With HISS, we obtain for V_Ga near the interface of Si₃N₄ on the polar faces of Al₀.₂₅Ga₀.₇₅N (d = 5.8 Å from interface 1 on the Al₀.₂₅Ga₀.₇₅N side, metal-polar Al₀.₂₅Ga₀.₇₅N (0001) contacting Si₃N₄, 4×N coordination) (remark: one site in one model; the defect moves or rebonds away from this site; a broken-symmetry spin state; the same calculation in HSE06 missed its lab check) an effective U for charge state +2 of -0.19 eV and an effective U for charge state +1 of 0.39 eV. Calculations on an C atom in an interstitial position near the boundary between nitrided SiO₂ and 4H-SiC polar faces (1.2 Å into the amorphous SiO2 from interface 1, the Si face, (0001), of 4H-SiC against nitrided SiO2, bonded to 1 C + 1 H at charge +2, bonded to 1 C + 1 H + 2 Si at charge -2) with HSE (remark: one site in one model; the defect moves or rebonds away from this site; not converged with the cell's size; this method missed its lab check) yield an effective U for charge state +1 of 0.21 eV. Calculations on an Al vacancy near the interface of Al2O3 on Al0.25Ga0.75N(0001) (0.8 Å into the Al0.25Ga0.75N from interface 1, the Ga face, (0001), of Al0.25Ga0.75N against Al2O3, at a site bonded to 3 N + 1 O) with TASK (remark: one site in one model; the defect moves or rebonds away from this site; includes a wider rearrangement of the stack; not converged with the cell's size; the same calculation in HSE06 missed its lab check) yield an effective U for charge state +3 of 1.47 eV and an effective U for charge state +2 of 0.14 eV. With r²SCAN, we obtain for interstitial O atom in the vicinity of the a-Al₂O₃/a-SiO₂ interface (depth of 2.0 Å in amorphous Al₂O₃ from interface 1, 3 Al neighbor(s) in charge state +2, 4 Al neighbor(s) in charge state -2) (remark: one site in one model; includes a wider rearrangement of the stack; the defect moves or rebonds away from this site; not converged with the cell's size; the same calculation in HSE06 missed its lab check) an effective U for charge state 0 of 0.20 eV. With r²SCAN, we obtain for an As vacancy near the interface of HfO2 on Ga-terminated GaAs(001) (7.6 Å into the GaAs from interface 1, the upper cation-terminated (001) face of GaAs against HfO2, at a site bonded to 4 Ga) (remark: one site in one model; the same calculation in HSE06 missed its lab check) an effective U for charge state +2 of -0.36 eV, an effective U for charge state +1 of 1.02 eV and an effective U for charge state 0 of -0.06 eV. Calculations on interstitial H near the interface of pseudomorphic Ge on Si(001) (0.0 Å into the Si from interface 1, bonded to 1 Ge + 1 Si at charge +1, bonded to 1 Si at charge -1) with r²SCAN (remark: one site in one model; the same calculation in HSE06 missed its lab check) yield an effective U for charge state 0 of -0.51 eV. Calculations on a regular Si atom (as a self-trapping site) near the interface of monoclinic HfO2(001) on amorphous SiO2 (d = 0.6 Å from interface 1 into a-SiO₂, local coordination 4 × O) with HSE (remark: one site in one model; the carrier is trapped on other atoms nearby; involves a charge at which the stack's own anions bond to each other; this method missed its lab check) yield an effective U for charge state +1 of -0.35 eV. Calculations on interstitial O near the interface of SiO₂ on the polar faces of Al₀.₂₅Ga₀.₇₅N (0.5 Å into the amorphous SiO2 from interface 2, the N face, (000-1), of Al0.25Ga0.75N against SiO2, bonded to 1 Ga + 1 Si at charge +2, bonded to 1 Ga + 1 Si at charge -2) with r²SCAN (remark: one site in one model; includes a wider rearrangement of the stack; the defect moves or rebonds away from this site; an unsure charge correction; its depth differs with its charge; the same calculation in HSE06 missed its lab check) yield an effective U for charge state -1 of -2.48 eV.